First-principles data

crystal	system	theory	remark	initial-state In 1s core-level binding energy shift relative to the In average in the defect-free film [eV]	In 1s binding energy shift in the initial-state approximation, relative to the same atom without the defect [eV]
a-InGaZnO4	In atom (bonded to 6 O; 3.51 Å from the defect) at an O vacancy (charge +2; the missing O was bonded to 2 Ga and 1 Zn; nearest metals Ga at 2.3 Å, Zn at 2.6 Å, Ga at 3.0 Å, Ga at 3.4 Å and Zn at 3.4 Å)	DFT (r2SCAN)	not checked against measurements; a learned potential made the glass; without the cell's charged background, about 0.2 eV higher per unit of positive charge; with the core hole its sign may differ	0.07	-0.02